Task: estimate the r2SCAN result for P21/c-phase HfO2 doped with strontium (3.12% of cations), with oxygen vacancies on 1.56% of oxygen sites for charge compensation and on another 1.56% without compensation (zero stress, one Hf31SrO62 special quasirandom structure (SQS)) (remark: not checked against measurements).
Answer: minimum pseudocubic lattice parameter 5.117 angstrom, middle pseudocubic lattice parameter 5.195 angstrom and longest pseudocubic axis 5.293 angstrom

Q: What does LAK on r2SCAN geometries give for an O atom (bonded to 4 In; 3.68 Å from the defect) at an O vacancy holding one H (charge -1; as H on metal; the missing O was bonded to 3 In; nearest metals In at 1.8 Å, In at 2.1 Å, In at 2.4 Å, In at 3.4 Å and In at 3.6 Å) in a-InZnO (In:Zn = 5:1) (remark: such values missed their lab check; a learned potential made the glass; it may ionize in a larger cell; metals trap two of the electrons, and in HSE06 such forms are almost never as stable as charge +1)?
A: The ¹⁷O quadrupolar coupling constant C_Q is 1.29 MHz.

Q: What does r2SCAN give for Ga_i in amorphous W50Si20N30 (largest interstitial voids as initial sites, relaxed, arithmetic mean over sites) (remark: a learned potential made the glass)?
A: The q_Bader(Ga) at the lowest-barrier saddle point is 0.29 e, the atoms-in-molecules (AIM) volume of Ga at the saddle of the easiest diffusion jump is 13.3 Å3, the Ga magnetic moment at the saddle point of the easiest hop is 0 μ_B and the nearest-neighbor distance of Ga at the saddle point of the lowest-barrier hop is 2.18 angstrom.

Task: estimate the transition-state theory on HSE06-D3(BJ)//r2SCAN+rVV10 result for the reaction SiH2Cl2(g) → SiHCl2* + H* (dissociative adsorption) at the two atoms of one dimer (bare Si and bare Si) on bare Si(001)-2×1 surface with one As atom buried just below the reaction site (2.36 nm² supercell) (remark: r2SCAN+rVV10 missed its lab check on barriers; its electronic state is in doubt).
Answer: log k (base 10, s⁻¹) referenced to the adsorbed state, T = 400 °C 8.2 and log k (base 10, s⁻¹) referenced to the adsorbed state, T = 600 °C 9.0

Task: estimate the HSE06 at r2SCAN's lattice result for N on O's site in hexagonal La2O3 (space group P-3m1) (charge -1, at a 4-fold site of O, C3v symmetry, local vibrational mode: the only one, 2-fold degenerate) (remark: its lab check passed, but had no case like this; may lie within the host's longitudinal optical band).
Answer: wave number within the harmonic approximation 566 1/cm

Q: What does PBEsol give for a supported Ag_5 cluster on Mo(110) with a half-monolayer (2×1) adlayer of O in 3-fold hollows (most stable configuration found, no reaction with the surface) (remark: the same calculation in r2SCAN+rVV10 missed its lab check; a larger cell may hold a lower, longer shape)?
A: The island binding energy per atom with respect to well-separated adatoms (> 0 if bound) is 0.05 eV, the ΔE for detaching one adatom to infinite separation on the surface is -0.05 eV, the energy per atom relative to the bulk metal is 0.71 eV and the average binding energy per atom of the supported cluster, free-atom reference (positive = bound) is 2.38 eV.

Task: estimate the BEEF-vdW on rev-vdW-DF2 geometries result for an ordered monolayer of the carboxylic acid C7HF5O2 (R-COOH → RCOO* + ½ H2, R = pentafluorophenyl) on clean Rh(111) single-crystal surface (grafting density 3.22 molecules/nm², 2 per simulation cell) (remark: not checked against measurements).
Answer: grafting energy per molecule from the vapour onto the ungrafted surface (favourable when negative) -0.98 eV and work function of the bare surface 5.35 eV

Q: What does r2SCAN + T-matrix and Boltzmann transport give for C at an interstitial site (C_i) in zinc oxide (defect charge +1, spin moment 1 μB, n_def = 1×10²⁰ cm⁻³, scattering by free carriers excluded, direction-averaged) (remark: this method missed its lab check on dopants that give free carriers; the defect's scattering is probably a little low; leaves out scattering by the defect's spin or reorientation; rough, as an atom is too loosely held to be harmonic)?
A: The phonon thermal conductivity degradation (T = 300 K) is 36 % and the added lattice thermal resistivity Δ(1/κL) at 300 K is 12 m K/kW.

Task: estimate the RPBE on r2SCAN+rVV10 geometries result for a capacitor at V = 0 (film: wurtzite Ga0.67Sc0.33N (0001), both electrodes: HfN (111) with N termination) (8 cation layers, ordered alloy whose minority cations form zigzag chains, rocksalt HfN pseudomorphic to the film, single ferroelectric domain, abrupt junctions) (remark: the same calculation in r2SCAN+rVV10 missed its lab check; an electrode reconstructed; includes any change in the interface's bonding).
Answer: change in electron Schottky barrier height on polarization reversal (P away from minus toward the electrode) 1.46 eV

Task: estimate the r2SCAN+rVV10 on rev-vdW-DF2 geometries result for an ordered monolayer of the thiol C6H5F9S (R-SH → RS* + H*, R = 1H,1H,2H,2H-perfluorohexyl, H* on a surface anion) on bare rutile TiO2(110) (grafting density 2.09 molecules/nm², 2 per simulation cell) (remark: this kind of calculation missed its lab check; sensitive to the slab's thickness; such changes were mostly too negative).
Answer: surface-dipole contribution to the work function change on coating (vacuum-level step, no band bending) 0.16 eV

Task: estimate the r2SCAN+rVV10 result for a gain peak (mostly the O-C stretch of CH3 bonded to O) in the infrared difference spectrum (after less before, reacting groups only, field normal to the surface, 20 cm-1 line width) of the step O-H* + SiMe3(OMe) → O-SiMe2(OMe)* + CH4 on amorphous SiO2 surface with 4.1 OH groups per nm² (1.5 nm² surface cell) (remark: not checked against measurements; one small patch, and a learned potential made the glass; the product may have lower forms).
Answer: IR intensity increase ΔI per cell, as one line of the same peak height 8.2 km/mol

Task: estimate the r2SCAN+rVV10 result for the reaction O-H* + CoCp2 → O-Co(C5H5)* + CpH (first ligand exchange) on hydroxylated monoclinic HfO2(-111), with 2.3 terminal OH and 2.3 bridging OH per nm² (1.31 nm² cell).
Answer: R(H-C) in the transition-state geometry, new bond 1.35 angstrom, R(Co-O) in the transition-state geometry, new bond 1.88 angstrom, TS bond length of the O–H bond that is cleaved 1.31 angstrom, TS bond length r(Co–C), shortest of 5 bonds broken in the reaction 2.17 angstrom, length of the longest of 5 scissile Co–C bonds in the TS geometry 3.69 angstrom and lower-bound estimate of the transition structure's imaginary frequency 1008 1/cm

Task: estimate the RPBE//rev-vdW-DF2 result for the reaction Ti(CH3)2Cp2* → Ti(cyclo[CCHCHCHCH])(CH3)2(Cp)* + H* on Si-terminated C54-TiSi2(111) precovered with 5.5 I per nm² (1.82 nm² cell) (remark: the surface itself rearranges; the layer rearranges into a higher form than its reference, and a lower one may exist).
Answer: transition-state energy relative to the gas-phase reactant 3.38 eV

Task: estimate the HSE06 result for a-InGaZnO (In:Ga:Zn = 3:1:1) with one O atom replaced by F (In–O bond distances of 2.06, 2.06 and 2.17 Å at this oxygen site before the defect is introduced) (remark: a learned potential made the glass; not checked against measurements; one site in one model; it settled at another place or with other bonds; includes a lasting rearrangement of the glass).
Answer: Fermi level, counted upwards from the conduction band minimum, at which the ion takes two electrons and parts into a neutral O vacancy and a distant ion (charge +1) 0.57 eV

Task: estimate the result of a collision-limit estimate on ωB97M-V//PBE0-D3(BJ) for the gas-phase reaction Pd(tfac)2 → Pd(tfac) + tfac (tfac: trifluoroacetylacetonato) (remark: not checked against measurements; unsure, as CCSD(T) disagrees).
Answer: maximum possible log10 k∞ at 400 °C, k∞ in s⁻¹ -2.5

Task: estimate the r2SCAN-D4//ωB97X-D3(BJ) result for the reactant complex of the gas-phase ligand exchange Nb((CH3)3CN)(N(CH3)2)3 + BCl3 → Nb((CH3)3CN)(N(CH3)2)2Cl + BCl2N(CH3)2 (singlet spin state) (remark: not checked against measurements).
Answer: enthalpy minus the summed enthalpies of the isolated reactants, all at 298 K -159.7 kJ/mol

Q: What does r2SCAN+rVV10 give for a Si₂Ge≡Ge• centre near the SiO2/relaxed Si0.5Ge0.5(001) interface (0.5 Å into the Si0.5Ge0.5 from interface 2, total charge 0, reaction: Ge• + HCl → Ge-Cl + H) (remark: one path at one site in one model; a route with other bond changes is lower; the released atom ends up bonded, not free; not checked against measurements)?
A: The energy barrier from the initial state to the transition state is 0.49 eV and the barrier height for the reverse reaction is 1.19 eV.

Q: What does RPBE//rev-vdW-DF2 give for the reaction Ir(MeCp)(cod)* → Ir(cod)* + (MeCp)* on Ir(211) precovered with 1.1 (MeCp) per nm² (1.82 nm² cell, cod: 1,5-cyclooctadiene) (remark: it binds differently on the clean surface)?
A: The ΔΔE_TS (covered − clean, each vs. gas phase) is 0.93 eV.

Q: What does HSE06 on r2SCAN geometries give for an O atom (neighbours Ga at 1.81 Å (which has 4 O), Ga at 1.85 Å (4 O), Ga at 2.01 Å (4 O); 2.46 Å from the defect) at an O vacancy with one H 2.1 Å away (charge -1; as H on metal; the missing O was bonded to 3 Ga; the metals nearest to the vacant site are Ga at 1.4 Å, Ga at 1.6 Å, Ga at 2.2 Å, Ga at 3.2 Å and Ga at 3.6 Å) in Ga2O3 in the amorphous state (remark: such values missed their lab check; a learned potential made the glass; metals trap two of the electrons; the sign means little, as η is near 1)?
A: The ¹⁷O quadrupolar coupling constant C_Q is -5.18 MHz and the ηQ is 0.98.

Q: What does r2SCAN give for an In atom (bonded to 4 O and 1 H; to 5 O without the defect; 1.87 Å from the defect) at an O vacancy holding one H (charge -1; as H on metal; the missing O was bonded to 2 In, 1 Ga and 1 Zn; nearest metals In at 1.7 Å, Ga at 1.8 Å, Zn at 2.3 Å, In at 2.5 Å and Zn at 3.8 Å) in amorphous phase of In-Ga-Zn-O with 4:1:1 cation stoichiometry (remark: such values missed their lab check, which had only other elements; a learned potential made the glass; metals trap two of the electrons, and in HSE06 such forms are almost never as stable as charge +1)?
A: The QCC C_Q for In-115 is 300 MHz and the ηQ is 0.55.

Q: What does r2SCAN molecular dynamics give for one impact of a neutral 25 eV Ar atom on silicon (100)-(2×1) with each dimer atom bonded to one chlorine, after 6.8 per nm² of the chlorine is replaced by fluorine (normal incidence, aimed 0.1 Å from the highest Si atom, on a line passing 0.59 Å from an F 1.5 Å above the top and 0.10 Å from an Si at the top, slab at 0 K) (remark: not checked against measurements; one trajectory, not a mean)?
A: The count of broken slab bonds among the remaining atoms after relaxation is 2 and the number of new bonds in the slab between the atoms that remain, after relaxing is 2.

Task: estimate the HSE06 result for amorphous indium silicon oxide (In:Si = 14:1 in atomic ratio) with interstitial hydrogen (152-atom supercell, sample 6, EF at the CBM, referenced to ½H2) (remark: a learned potential made the glass; not checked against measurements; the trap may ionise in a larger cell; includes a lasting rearrangement of the glass).
Answer: most-stable-site formation energy (charge -1, OH plus two adjacent trapped electrons) 0.41 eV

Q: What does HISS give for an interstitial C defect in the near-interface region of an Al2O3/4H-SiC(0001) stack (1.0 Å into the amorphous Al2O3 from interface 1, the Si face, (0001), of 4H-SiC against Al2O3, bonded to 1 O + 1 Si at charge +2, bonded to 1 Al + 1 H + 1 O + 1 Si at charge -2) (remark: one site in one model; includes a wider rearrangement of the stack; the defect moves or rebonds away from this site; the same calculation in HSE06 missed its lab check)?
A: The thermodynamic transition level ε(0/-1) relative to the 4H-SiC valence band maximum is 2.47 eV.

Q: What does PBEsol on r2SCAN geometries give for Sn_i in amorphous LaAlO3 (charge state q = +4, electron chemical potential at midgap, average over the cells' most stable sites) (remark: not checked against measurements; a learned potential made the glass)?
A: The insertion energy relative to bulk Sn is 1.65 eV and the solution energy (atomic Sn reference) is -1.92 eV.

Q: What does DD-PBE0 on HSE06 geometries give for a complex of Y on the Zr site and N on the O site (Y_Zr–N_O) in monoclinic zirconia (space group P21/c) (charge -1, spin 1/2, on the O site with 4 Zr at a mean 2.21 Å, about C1 symmetry, nucleus: Zr with 6 O at 2.07 to 2.25 Å and 1 N at 2.25 Å, 2.25 Å from the atom with the most spin) (remark: this charge is never the stable one; the sign means little, as η is near 1)?
A: The quadrupole interaction constant eQV_zz/h for zirconium-91 is -21.2 MHz.

Q: What does r2SCAN give for Re on Pb's site in tetragonal PbTiO3 (space group P4mm) (remark: the spin is unsure; this charge state isn't settled)?
A: The on-site magnetic moment of Re in the +4 charge state, integrated over the PAW sphere is 0.86 μ_B, the on-site magnetic moment of Re in the +3 charge state, integrated over the PAW sphere is 1.63 μ_B, the on-site magnetic moment of Re in the +2 charge state, integrated over the PAW sphere is 0.84 μ_B and the on-site magnetic moment of Re in the -1 charge state, integrated over the PAW sphere is 1.77 μ_B.

Q: What does optB88-vdW//rev-vdW-DF2 give for CH3 on the Al-terminated CuAl2(001) slab (θ phase, initial I adatom density 6.8 per nm²) (supercell area of 1.46 nm²) (remark: the same calculation in rev-vdW-DF2 missed its lab check on clean surfaces; the surface itself rearranges)?
A: The adsorption energy E_ads (negative = bound) is -1.52 eV and the adsorption energy relative to that on the clean surface (positive = destabilized) is 0.78 eV.

Q: What does r2SCAN+rVV10//rev-vdW-DF2 give for the step (CH3)2NNH2* → CH3N(CH2)NH2* + H* on COD-precovered Ru(0001) (1.3 COD/nm²) (1.59 nm² cell, cod: 1,5-cyclooctadiene) (remark: the same calculation in rev-vdW-DF2 missed its lab check on clean surfaces' barriers; any barrier to entering the layer is left out)?
A: The transition-state energy relative to the gas-phase reactant is -1.00 eV.

Task: estimate the rev-vdW-DF2//r2SCAN+rVV10 result for the removal of one surface atom as HfF(g) on initially bare HfN(100), after adsorbing 1.2 F per nm² (0.81 nm² cell) (remark: not checked against measurements; an upper bound).
Answer: energy required for removal at the least strongly held site found, any ligands being taken from the surface 7.86 eV

Q: What does PBEsol on rescaled r2SCAN geometries give for an isolated [2-1-10] wire in vacuum, 0.43 nm in diameter, of hexagonal Al3Ir (space group P63/mmc) (4 atoms/cell, cell formula Al3Ir) (remark: run without spin, though it may be magnetic)?
A: The DOS at EF is 0.760 states/(eV atom).

Task: estimate the r2SCAN+rVV10 result for the reaction Ga-N-H* + AlCl3 → Ga-N-AlCl2* + HCl (next cycle's ligand exchange; following N-H* + GaMe3 → N-GaMe2* + CH4 and then N-GaMe2* + NH3 → N-GaMe(NH2)* + CH4 and then N-GaMe(NH2)* + NH3 → N-Ga(NH2)2* + CH4; the grafted Ga is bonded to one N and one NH2 of the surface) on β-Si3N4(0001) with 6.0 NH2 and 6.0 NH per nm² (1.50 nm² cell) (remark: not checked against measurements; other bonds change too).
Answer: reaction energy from separated reactants to separated products -0.71 eV, ΔE_rxn from separated reactants to products still adsorbed on the surface -2.64 eV and desorption energy E_des of the gaseous product 1.93 eV

Q: What does HSE06 on r2SCAN geometries give for V-substituted InGaZnO4 (R3m, 11.1% of the In sublattice, 1.4×10²¹ cm⁻³) (host crystal with unmixed Ga and Zn layers at its undoped r2SCAN lattice constants, regularly spaced neutral dopants on sites with mirror symmetry only, without spin-orbit effects) (remark: not checked against measurements; another form is close in energy, and other methods may prefer it; the relaxation didn't fully converge)?
A: The total magnetic moment per dopant is 2 μ_B, the local magnetic moment of V is 1.89 μ_B and the magnetic moment on the atoms neighboring V is -0.06 μ_B.